Calculations on HfMo2 (Fd-3m) with r2SCAN meta-GGA (remark: +3.24 eV on another face) yield a carbon adsorption energy minus oxygen adsorption energy with the r2SCAN meta-GGA functional of 3.69 eV.